Computed values

Compound; Space group; Case; Theory; Result
low quartz (silicon dioxide); -; -; r²SCAN; net moment 0.00 μB per atom
tetragonal La2Co; I4/mcm, #140; (001) facet; r²SCAN; work function 2.87 eV
α-MgCl2; R-3m; -; r2SCAN+rVV10; net moment 0.00 μB per atom
tetragonal HfCoGa5; P4/mmm, #123; -; GGA-PBE; volume 16.2 Å³ per atom
normal spinel magnesium aluminum oxide; -; -; r2SCAN+U, scaled to measurement; energy of Mn²⁺'s emission from r2SCAN+U 2.44 eV
rhombohedral Al2V2Re2O15; R-3, #148; -; NEVPT2; "energy of Cr³⁺'s ⁴T2 band 1.94 eV; energy of Cr³⁺'s ⁴T1(F) band 2.92 eV"
orthorhombic BaCuScTe3; Cmcm, #63; -; r2SCAN+rVV10; energy of formation -1.37 eV per atom
cubic WTc2Ge; Fm-3m, #225; (111) facet; r2SCAN+rVV10; surface energy 2.96 J/m²
LiCaH3; Pm-3m; -; QSGW with the vertex; "band gap by QSGW with the vertex 3.39 eV; least direct gap by QSGW with the vertex 4.93 eV"
NiAs-type IrTe; -; (11-20) facet; GGA-PBE; surface energy 0.16 J/m²
ThCr2Ge2C; P4/mmm; -; GGA-PBE; net moment 0.00 μB per atom
GaP (Zn knock-on, strain −1%); -; -; VASP (LDA); "displacement threshold 7.05 eV; least electron energy that displaces 179 keV; energy of the Frenkel pair 4.23 eV; barrier against return 0.308 eV"
10^20.4 cm⁻³ Nb-doped WS2 from growth at 700 °C and anion share 1; -; -; VASP (PBEsol); "log10 of the holes per cm³ 20.40; supersaturation -0.105 eV"
K2Ag2ZrTe4; C222; -; HSE; theoretical band gap 1.82 eV
hexagonal CaAcNi4; P6/mmm, #191; (10-12) facet; r²SCAN; surface energy 1.08 J/m²
CsZnVO4; Pna21; -; HSE; theoretical least direct gap 5.35 eV